* VMo4Ir5 (space group P4/mmm), (110) surface, 7.7 Å film: HSE06 hybrid DFT work function 4.73 eV
* PdAu4Ag4 (space group I4/mmm), (001) surface, 4.0 Å film: r2SCAN meta-GGA work function 4.87 eV
* rock-salt scandium monoselenide (space group Fm-3m), (110)-oriented surface, 9.5 Å film: DFT (PBEsol) work function 3.19 eV
* SnPd<sub>2</sub>Sc<sub>2</sub> (space group P4/mbm), (100)-oriented surface, 3.7 Å film: DFT (PBEsol) work function 4.02 eV